Formula	System	Theory	Remark	log10 k_fwd (s⁻¹) at 200 °C	log10 k_fwd (s⁻¹) at 300 °C	log10 k_fwd (s⁻¹) at 400 °C	log10 k_b (s⁻¹ per site, unit coverages) at 300 °C
surface reaction SiH2N(C(CH3)(NCH3))(CH3)(ads) → Me-amd(ads) + SiH2(ads) on Ru(10-15)	Me-amd: N,N'-dimethylacetamidinate	harmonic transition-state theory on rev-vdW-DF2	this method missed its lab check on barriers; further bonds break past the saddle	11.4	11.8	12.1	7.8